DFT results

## Bi2OTe2 (No. 166)
r2SCAN+rVV10 results
density: 8.23 g/cm³
energy above competing phases: 208 meV/atom
cohesive energy: 3.02 eV/atom

## Rh6MgSc4Ge6 (No. 229)
PET-OMAD, quasi-harmonic to first order, on a structure that the potential relaxed and DFT didn't results
thermal expansion along c at 300 K by a learned potential: 10.8 10⁻⁶/K

## ZnTc13Si21P (No. 2)
hybrid DFT (HSE06) results
calculated least direct gap: 1.53 eV

## Bi2OsZr6 (No. 174)
DFT (r2SCAN) results
volume: 23.2 Å³/atom